rev-vdW-DF2 gives an overlayer of Cl atoms on hexagonal MoSi$_{2}$(10-11) (Si termination) (periodic surface cell of 1.07 square nanometres) (remark: the surface itself rearranges; may be far too high, as forms that rebuild the surface were set aside) a work function at a coverage of 11.2 per nm² of 5.59 eV, a mean Bader charge per adsorbate at 11.2 per nm² of -0.68 e, a work function at a coverage of 12.2 per nm² of 5.61 eV, a mean Bader charge per adsorbate at 12.2 per nm² of -0.69 e, a work function at a coverage of 14.1 per nm² of 5.70 eV and a mean Bader charge per adsorbate at 14.1 per nm² of -0.68 e. r2SCAN+rVV10 predicts that the band of the bend of OH bonded to Si (2 modes per cell) at the reacting site before the step O-H* + MoO2Cl2 → O-MoO2Cl* + HCl on Si(100)-(2×1) with coadsorbed OH and H (one pair per dimer, all OH along one edge of the dimer row) (slab model with a cell area of 1.2 nm²) has an intensity-weighted average harmonic wavenumber of 894 cm⁻¹ and a ν̃_harm with H replaced by ²H of 653 cm⁻¹.